DFT results

Task: estimate the r²SCAN+rVV10 on r²SCAN geometries result for the recoil ejection of SiH from the surface of β-Si3N4(0001) with 6.0 Si-H and 6.0 NH per nm² (kick along the outward normal to the group SiH as a whole, which has 3 Si-N bonds to the surface and whose Si lies 1.16 Å below the highest atom, 1.50 nm² cell at 0 K) (remark: not checked against measurements).
Answer: ΔE for removal of neutral SiH to infinity (all atoms frozen) 13.46 eV

Q: What does r²SCAN with a full core hole give for an O atom (of a hydroxyl; neighbours In at 2.14 Å (which has 5 O), In at 2.25 Å (5 O); H at 0.979 Å; 0.98 Å from the defect) at interstitial H (charge +1; as a hydroxyl; nearest metals In at 2.6 Å, In at 2.6 Å, In at 2.6 Å, Zn at 2.7 Å and Zn at 3.0 Å) in a-InGaZnO4 (cooling rate 3 K/ps) (1 eV smearing, energy calibration from the experimental ZnO peak position) (remark: not checked against measurements; a learned potential made the glass)?
A: The O K-edge σ_abs at peak 1 of 3 is 0.69 Mb, the O K-edge XAS intensity at the top of peak 2 of 3 (as a cross section) is 1.03 Mb and the oxygen K-edge X-ray absorption cross section at peak 3 of 3 is 1.13 Mb.

Task: estimate the HSE06 on r²SCAN+rVV10 geometries result for a free-standing (100) film of 6 cation layers cut from polar orthorhombic (Pca21) HfO2 (polar axis c, with 1 HCl taken up on each face per 25 Å² cell) (remark: not checked against measurements; the bare film is only metastable; sensitive to the arrangement of H).
Answer: ionization potential change ΔI compared with the bare slab (bulk valence band top to vacuum level, both faces averaged) 0.46 eV

Q: What does harmonic transition-state theory on RPBE//rev-vdW-DF2 give for the reaction Mo((CH3)3CN)2(N(CH3)2)* → Mo((CH3)3CN)2* + N(CH3)2* on Si-terminated Mo5Si3(110)?
A: The decadic logarithm of the forward rate coefficient in s⁻¹ at 200 °C is 13.0, the decadic logarithm of the forward rate coefficient in s⁻¹ at 300 °C is 13.1, the decadic logarithm of the forward rate coefficient in s⁻¹ at 400 °C is 13.1 and the lg(k_rev/s⁻¹) at 300 °C, site-normalised, unit coverages is 3.6.

Task: estimate the DFT-HSE06 result for the Hf_{Zr}–N_{O} complex in m-ZrO2 (charge +2, spin 1/2, on the O site with 3 Zr at a mean 2.09 Å, about C1 symmetry, nucleus: N with 1 O at 1.38 Å, 1 Zr at 2.16 Å and 1 Hf at 2.24 Å, part of the defect and with the most spin).
Answer: integrated p spin density inside the atomic PAW sphere 0.517 electrons

Task: estimate the r²SCAN + one-dimensional multiphonon theory with HSE06 coupling result for the Mg_{Si}–H_{i} complex in 4H-SiC (at the k site of Si, total magnetic moment 1 μ_B for q = 0 and 0 μ_B for q = -1) (remark: near or past the s-wave limit, so it only shows fast capture; such values missed their lab check badly, and real capture can be far faster).
Answer: direct multiphonon hole capture cross-section at 300 K, charge state -1 6.8e-14 cm²

Task: estimate the rev-vdW-DF2 result for an ordered monolayer of the carboxylic acid C9H18O2 (R-COOH → RCOO* + ½ H2, R = octyl) on (10-10) face of bare ruthenium (3.49 × 10¹⁴ molecules/cm², 2 per cell).
Answer: number of gauche defects in the chains 0 per cell, mean count of surface attachment bonds 2 per molecule and mean d(O_mol–Ru_surf) 2.07 angstrom

Q: What does RPBE + harmonic transition-state theory on rescaled r²SCAN geometries and vibrations give for P interstitial migration in Pd in Fm-3m (at 1 bar P2, assuming a dilute solution and no compound formation) (remark: not checked against measurements; run without spin, though r2SCAN would give the crystal moments; beyond the dilute limit, so only a formal value)?
A: The log10 permeability in atoms/(m·s) at 100 °C is 25.7, the log10 permeability in atoms/(m·s) at 400 °C is 22.3 and the log10 permeability in atoms/(m·s) at 800 °C is 20.8.

Q: What does DFT-r2SCAN give for an O atom (bonded to 3 Ga; 2.17 Å from the defect) at interstitial H (charge +1; as a hydroxyl; nearest metals Ga at 2.4 Å, Ga at 2.5 Å, Ga at 3.0 Å, Ga at 3.1 Å and Ga at 3.2 Å) in Ga2O3 in the amorphous phase (remark: not checked against measurements; a learned potential made the glass; without the cell's charged background, about 0.2 eV higher per unit of positive charge; with the core hole its sign may differ)?
A: The O 1s XPS binding energy shift (initial-state approximation) referenced to the mean of all O sites in the defect-free film is 0.77 eV and the O 1s BE shift (initial state only, same atom, defective minus pristine) is 0.31 eV.

Q: What does DFT-HSE06 give for the Be_{C}–Mg_{C} complex in C in Fd-3m (charge -1, spin 1/2, about Cs symmetry, nucleus: C with 3 C at 1.49 to 1.50 Å and 1 Mg at 2.01 Å, with the most spin)?
A: The ¹³C isotropic hyperfine parameter a_iso is 126 MHz, the anisotropic ¹³C HFC A_aniso (A∥ = A_iso + 2A_aniso) is 56.0 MHz, the site spin magnetisation (Voronoi-cell integration) is 0.479 electrons, the integrated s spin density inside the atomic PAW sphere is 0.027 electrons and the integrated p spin density inside the atomic PAW sphere is 0.305 electrons.

Q: What does LAK on r²SCAN geometries give for a Zn atom (bonded to 4 O; 3.94 Å from the defect) at an O vacancy with one H 3.6 Å away (charge -1; as H on metal; the missing O was bonded to 1 In, 2 Ga and 1 Zn; the metals nearest to the vacant site are Ga at 1.3 Å, In at 1.7 Å, Zn at 2.7 Å, Ga at 3.1 Å and Zn at 3.3 Å) in a-In–Ga–Zn–O with cation ratio In:Ga:Zn = 2:1:3 (remark: such values missed their lab check; a learned potential made the glass; metals trap two of the electrons, and in HSE06 such forms are almost never as stable as charge +1)?
A: The C_Q (e²qQ/h) of ⁶⁷Zn is 25.2 MHz.

Q: What does ωB97M-V/SMD//B3LYP-D4 give for Si–N bond cleavage by aqueous H2F3⁻ in the silicon nitride cluster model Si(NHSiH3)(NH2)2-NHSiH3 (3 additional explicit H₂O, etchant at 1 mol L⁻¹, associative reaction path) (remark: this method missed its lab check; in ωB97M-V/SMD it lies below a neighboring minimum, so is no barrier from that side)?
A: The ΔG(TS4) vs. separated reactants (H transfer, 25 °C) is -39.2 kJ mol⁻¹.

Q: What does B3LYP-D4/C-PCM give for the HCl-assisted oxidation by H2O2 in water of the Ge-Si bond in a Ge(SiH3)3-SiH3 cluster representing SiGe (one-step oxidation by 1 molar preassociated etchant with 3 added explicit waters) (remark: this method missed its lab check; ωB97M-V's barriers for Ge and SiGe are far above those from measured etch rates)?
A: The rise in G at 25 °C evaluated between the same two points as the ωB97M-V barrier is 117.4 kJ mol⁻¹.

Task: estimate the PBEsol ΔSCF on r²SCAN+rVV10 geometries result for a surface Co atom (bonded to H and 9 Co, and to Si of the adsorbate; 0.1 Å above the adsorbate-free surface's top heavy atom) beside the adsorbed product of the step SiH2Cl* → SiH2* + Cl* (earlier: SiH2Cl2 dissociates at its bond to Cl) on clean (0001) surface of cobalt (at a coverage of 1.19/nm²) (remark: its lab check passed, but had no case like this; its calibration, in a metal, may not carry over; the product may have lower forms; about the mean of a spin-split line).
Answer: E_B(Co 2p3/2) (E_F = 0, calibrated to one experimental line) 778.33 eV

Q: What does DFT-r2SCAN give for an ordered alloy with C on 1 of 8 Al sites in AlN in P63mc (wurtzite structure, neutral Al7CN8 cell of symmetry Cm, in tension along [0001], other stresses relaxed) (remark: the cell distorts with no load, and only one orientation of that was followed)?
A: The μ_tot (per 16-atom cell, 12.5% tensile strain) is 1 Bohr magnetons, the μ_tot (per 16-atom cell, 12.8% tensile strain) is 1 Bohr magnetons, the μ_tot (per 16-atom cell, 13.1% tensile strain) is 1 Bohr magnetons, the μ_tot (per 16-atom cell, 13.4% tensile strain) is 1 Bohr magnetons and the μ_tot (per 16-atom cell, 13.8% tensile strain) is 1 Bohr magnetons.

Q: What does DFT-r2SCAN give for a Ga atom (bonded to 4 O; 2.54 Å from the defect) at interstitial H (charge -1; as a hydroxyl; nearest metals Ga at 2.5 Å, Ga at 2.7 Å, Ga at 3.1 Å, Ga at 3.3 Å and Ga at 3.3 Å) in Ga-Zn-O in the amorphous phase (Ga:Zn at. ratio 2:1) (remark: not checked against measurements; a learned potential made the glass; metals trap two of the electrons; includes a lasting rearrangement of the glass; without the cell's charged background, about 0.2 eV higher per unit of positive charge; with the core hole its sign may differ)?
A: The Ga 1s XPS binding energy shift (initial-state approximation) referenced to the mean of all Ga sites in the defect-free film is -0.23 eV and the Ga 1s BE shift (initial state only, same atom, defective minus pristine) is -0.45 eV.